At the r²SCAN + T-matrix and Boltzmann transport level, interstitial Au in 4H-SiC in P63mc (4H polytype, charge +1, no free-carrier scattering, averaged over directions) (remark: this method missed its lab check on dopants that give free carriers; the defect's scattering is probably a little low; rough, as it's largely extrapolated to long waves; rough, as a distortion around the defect is nearly unstable; its structure depends on the supercell's size) shows a kL (300 K, defect conc. 1e21 cm⁻³) of 20.7 W m⁻¹ K⁻¹.

According to r²SCAN + T-matrix and Boltzmann transport, the Mg_In defect in zinc indium gallium oxide (ZnInGaO₄) in R3m (ordered model, q = +1, n_def = 1×10²⁰ cm⁻³, without phonon-carrier scattering) (remark: this method missed its lab check on dopants that give free carriers; the defect's scattering is probably a little low; the real, disordered material conducts heat much less well) has a lattice thermal conductivity along the c axis at 300 K of 14.1 W m⁻¹ K⁻¹.